Calculated properties

- KInTe2 [I4/mcm]: r²SCAN+rVV10 computed E_P at the smallest direct gap 0.00 eV
- RaHgTeS [Cmc2₁, no. 36]: r2SCAN computed E_P at the smallest direct gap 3.02 eV, computed offset of the absorption edge above E_g 0.05 eV
- Hg₃Ta₂O₂F₈ [P2₁/c, no. 14]: r²SCAN+rVV10 computed E_P at the smallest direct gap 3.91 eV
- Rb₂Hg₃Sn₂F₁₂ [C2/m, no. 12]: r²SCAN+rVV10 computed E_P at the smallest direct gap 3.16 eV
- orthorhombic antimony(III) oxide [Pccn, no. 56]: r2SCAN computed E_P at the smallest direct gap 0.83 eV
- 3R-molybdenum disulphide: r²SCAN+D4 computed E_P at the smallest direct gap 2.75 eV, computed offset of the absorption edge above E_g 0.75 eV
- GaTeCl [Pnnm, no. 58], gap: HSE06, wavelength: 589, thickness: 500: r²SCAN+rVV10 computed E_P at the smallest direct gap 6.39 eV
- NaSrHfSbO6 [F-43m]: r2SCAN computed E_P at the smallest direct gap 0.00 eV
- Ba₃NbSb₃O [Pnma, no. 62]: r²SCAN+rVV10 computed E_P at the smallest direct gap 0.43 eV
- cesium disulfate (Cs₂S₂O₇) [C2, no. 5]: r2SCAN computed E_P at the smallest direct gap 0.01 eV
- Cs₂PdS₂ [Immm, no. 71]: r²SCAN+rVV10 computed E_P at the smallest direct gap 0.00 eV
- LaMgSnH [P6̄m2, no. 187]: r2SCAN computed E_P at the smallest direct gap 0.30 eV
- Cs₂PdI₄ [P4/mmm, no. 123]: r²SCAN+rVV10 computed E_P at the smallest direct gap 0.00 eV
- (PCl₄)(TeCl₅) [P4/n, no. 85]: r²SCAN+D4 computed E_P at the smallest direct gap 0.00 eV
- NaAsTe₂ [C2/c, no. 15]: r2SCAN computed E_P at the smallest direct gap 0.71 eV
- γ′-gallium(II) selenide, gap: HSE06, wavelength: 589, thickness: 500: r2SCAN computed E_P at the smallest direct gap 2.65 eV